Calculated properties

Formula; Space group; Functional; Remark; Result
orthorhombic Zr3Rh4Cu; Pmmm, No. 47; r2SCAN meta-GGA; -; "elastic tensor component C11 279 GPa; elastic tensor component C12 166 GPa; elastic tensor component C13 144 GPa; elastic tensor component C22 242 GPa; elastic tensor component C23 141 GPa; elastic tensor component C33 253 GPa"
monoclinic Hg3(SeO4)(TeO3)2; P21, No. 4; r2SCAN+rVV10; -; incompressibility 63 GPa
orthorhombic UMoB4; Cmmm, No. 65; r2SCAN meta-GGA; -; "modulus of elasticity in shear 204 GPa; Young's modulus 473 GPa; Poisson's ratio ν 0.16; theoretical density 9.89 g/cm^3; bulk modulus −V(∂P/∂V) 232 GPa; universal anisotropy index A^U 0.22"
orthorhombic KSc(SeO3)2; Pnma, No. 62; r2SCAN shifted to the HSE06 gap; -; "n(0) 1.81; optical permittivity ε_opt 3.27; real refractive index (589 nm) 1.84; long-wavelength birefringence 0.113; birefringence at 589 nm 0.123; Abbe number 37"
monoclinic La6PtSe3S2; C2/m, No. 12; r2SCAN+rVV10; metallic, and in good metals electrons carry most of the heat; "Pugh ratio (K/G) 2.15; longitudinal speed of sound 4.27 km/s; speed of sound (transverse waves) 2.29 km/s; Debye sound velocity vD 2.55 km/s; Debye temperature (ΘD) 253 K; κL,min 0.54 W/m·K"
triclinic Fe5Co; P-1, No. 2; r2SCAN meta-GGA; -; "log-log slope of magnetic moment versus volume 0.50; bulk modulus −V(∂P/∂V) 188 GPa"
trigonal Mg2Ga2Se2S3; P-3m1, No. 164; r2SCAN+rVV10; -; "electron DOS effective mass 0.21 m_0; Nc at 300 K 2.3e+18 cm⁻³; energy separation between the two lowest conduction bands 0.51 eV; effective hole mass 2.2 m_0; density of states effective mass of holes 4.7 m_0; effective DOS Nv (T = 300 K) 2.6e+20 cm⁻³"
rhombohedral La2YCu9; R-3m, No. 166; r2SCAN meta-GGA; -; "intensity reflection coefficient at 450 nm 55 %; intensity reflection coefficient at 550 nm 62 %; intensity reflection coefficient at 633 nm 65 %; intensity reflection coefficient at 650 nm 67 %"
Y2SnBi; Cmcm; r2SCAN+rVV10; metallic, and in good metals electrons carry most of the heat; "Pugh ratio (K/G) 1.84; longitudinal speed of sound 3.93 km/s; speed of sound (transverse waves) 2.20 km/s; Debye sound velocity vD 2.45 km/s; Debye temperature (ΘD) 237 K; κL,min 0.49 W/m·K"
tetragonal YZr2Ni; P4mm, No. 99; r2SCAN meta-GGA; -; calculated VBM–CBM gap 0.00 eV
Ca3Si; Pnma; r2SCAN meta-GGA; -; "modulus of elasticity in shear 17.7 GPa; Young's modulus 43.4 GPa; Poisson's ratio ν 0.23; theoretical density 1.94 g/cm^3; bulk modulus −V(∂P/∂V) 26.8 GPa; universal anisotropy index A^U 0.83"
tetragonal Pd5Cu4Au4; I4/m, No. 87; r2SCAN meta-GGA; -; "mean net atomic charge of Pd from Bader analysis -0.12 e; mean net atomic charge of Cu from Bader analysis 0.35 e; mean net atomic charge of Au from Bader analysis -0.21 e"